Computed values

r2SCAN+rVV10 run on wurtzite-phase Al0.75Sc0.25N (0001) layer between two grounded Ti-terminated TiB2 (0001) contacts, 8 cation planes thick, ordered alloy with zigzag chains of the rarer cation, AlB2-type TiB2 strained to fit the film, abrupt single-domain model, at the interface that the polarization points away from (remark: not checked against measurements; the electrode is strained by up to 6.8%) finished: areal density of contacts from the film's N to the electrode's Ti = 11.1 per nm², shortest length of contacts from the film's N to the electrode's Ti = 1.97 Å, mean length of contacts from the film's N to the electrode's Ti = 1.99 Å, areal density of contacts from the film's Sc to the electrode's Ti = 8.4 per nm², shortest length of contacts from the film's Sc to the electrode's Ti = 3.11 Å, mean length of contacts from the film's Sc to the electrode's Ti = 3.12 Å
DD-PBE0 on HSE06 geometries run on alpha-quartz silicon dioxide (space group P3_221, no. 154), oxygen vacancy adjacent to a carbon-on-silicon substitution (V_{O}–C_{Si}), charge -1, spin 1/2, about C1 symmetry, nucleus: O with 1 C at 1.35 Å and 1 Si at 1.69 Å, 1.35 Å from the atom with the most spin finished: isotropic ¹⁷O hyperfine coupling a = -29.4 MHz, axial ¹⁷O hyperfine coupling b (A∥ = a + 2b) = -18.1 MHz, quadrupole coupling eQVzz/h of ¹⁷O = -9.40 MHz, net spin on the atom (in its Voronoi cell) = 0.091 electrons
r2SCAN ΔSCF on r2SCAN+rVV10 geometries run on W(110) (clean surface), surface W atom (bonded to 10 W, and to 2 O of the adsorbate; 0.1 Å above the adsorbate-free surface's top heavy atom) beside reacted O2 (split into 2 × O (on W)), coverage 0.88 per nm² (remark: its lab check passed, but had no case like this; other products may be lower) finished: core-level W 4f7/2 binding energy (from the Fermi level, calibrated to one measured line) = 31.64 eV, core-level W 4f7/2 binding-energy shift (relative to the substrate's own line) = 0.25 eV, initial-state part of the W 4f7/2 shift (relative to the substrate's own line) = 0.38 eV, final-state (screening) part of the W 4f7/2 shift (relative to the substrate's own line) = -0.13 eV
scalar-relativistic CCSD(T) run on an isolated pair of neutral S and Nb atoms, lowest electronic state found, head-on collision, by centre-of-mass energy (remark: not checked against measurements) finished: distance of closest approach (at 1 eV) = 1.644 Å, distance of closest approach (at 3 eV) = 1.594 Å, distance of closest approach (at 10 eV) = 1.473 Å, distance of closest approach (at 30 eV) = 1.287 Å, distance of closest approach (at 100 eV) = 1.028 Å, distance of closest approach (at 300 eV) = 0.785 Å
HSE06 on r2SCAN+rVV10 geometries run on Co-doped m-ZrO2 (P21/c), 3.12 cat% Co, with 1.56% compensating O vacancies, stress-free, one quasi-random Zr31CoO63 cell (remark: not checked against measurements) finished: highest filled level relative to the polar Pca21 phase's (aligned at the anions) = 0.01 eV, lowest empty level relative to the polar Pca21 phase's (aligned at the anions) = 0.14 eV
ωB97M-V//PBE0-D3(BJ) run on gaseous RuHF2 finished: energy of the broken-symmetry doublet relative to the quartet = 59.1 kJ/mol
PBEsol ΔSCF on r2SCAN geometries run on InGaZnO4 (IGZO) (space group P2/m, no. 10), interstitial oxygen adjacent to a tin-on-gallium substitution (O_{i}–Sn_{Ga}), Ga and Zn ordered in rows, charge -1, atom: O with 2 Zn at 1.87 to 1.88 Å, 1 Sn at 1.93 Å and 1 O at 2.44 Å, part of the defect (remark: such values missed their lab check) finished: core-level O 1s binding-energy shift (relative to the mean over O's sites in the perfect crystal) = -1.95 eV
HSE06 + Boltzmann transport with a constant mean free path run on RuY3 (space group Pnma, no. 62), r2SCAN structure, axes c < a < b (remark: the same calculation in r2SCAN missed its lab check) finished: apparent carrier density from the size of the mean Hall coefficient at 295 K = 5.56 ×10²² cm⁻³, Hall mobility at 295 K per nm of mean free path = 0.306 cm²/(V s)